According to GGA-PBE, ordered Sn₀.₅Ge₀.₅O₂ (Cmmm, #65) (pressurized to 7.5 GPa) has a lowest Γ-point phonon frequency excluding acoustic modes (imaginary reported as negative) of 93.86 1/cm.

According to r²SCAN+rVV10, ordered SnS₁.₅Te₀.₅ (P3m1, #156) (remark: doubtful: it includes the strain energy of another functional's geometry) has a ΔH_f of -0.41 eV atom⁻¹.

According to HSE, a sheet of ScSbTe3 (remark: doubtful: the k-points may have missed a band edge, or a crossing of bands) has an electron affinity (EA) of 3.25 eV.

According to GGA-PBEsol, Li3Te4TaO12 (P1) (-2.25% biaxial strain in the (001) plane) has a hole effective mass (harmonic mean over directions) of 2.868 m_0.

According to GGA-PBE, Y₂Cr₁₂Sb₇ (P3, #143) has a net spin moment of 0.02 μB/atom.

At the GGA-PBE level, WFe (Cmmm, #65) (remark: doubtful: it includes the strain energy of another functional's geometry) shows a ΔH_f of 0.15 eV atom⁻¹.

At the r²SCAN level, lanthanum lutetium oxide (P3m1, #156) shows a hole effective mass (harmonic mean over directions) of 1.237 m_0.

At the GGA-PBE level, ZnCdAl₄O₈ (F4̄3m, #216) shows a ΔH_f of -2.52 eV atom⁻¹.

According to PW91, Ga2O3 (P3121) has a hole effective mass (harmonic mean over directions) of 3.156 m_0.

At the GGA-PBE level, a sheet of PtS2 (remark: without LO-TO splitting) shows a highest-frequency Γ mode without LO–TO splitting of 325 1/cm.

According to r²SCAN+rVV10, SrBaZr₂O₆ (P4/mmm, #123) has an average electron effective mass of 0.51 m_0.

At the GGA-PBEsol level, tetragonal barium metatitanate (P4mm, #99) (same cell size and shape as PbTiO₃) shows an average distance from each atom to its closest neighbor of 2.059 Å and a ⟨d_NN⟩ (Ba site, 8-fold coordination) of 2.757 Å.